First-principles data

Compound & Symmetry & Theory & Result \\
\hline
Sr3Ni2O6 & I4/mmm & r2SCAN & formation energy from the elements -2.17 eV atom⁻¹ \\
hexagonal ThNi$_2$ & P6/mmm, #191 & r2SCAN & current spin polarization (I$_{maj}$ − I$_{min}$)/(I$_{maj}$ + I$_{min}$) 0.00 %; smallest principal value of the plasma frequency tensor 4.53 eV; largest principal value of the plasma frequency tensor 4.79 eV; ρλ product 9.4 10⁻¹⁶ Ω m²; minimum ρλ over the transport axes 9.4 10⁻¹⁶ Ω m²; resistivity–mean free path product along the least favorable axis 9.5 10⁻¹⁶ Ω m² \\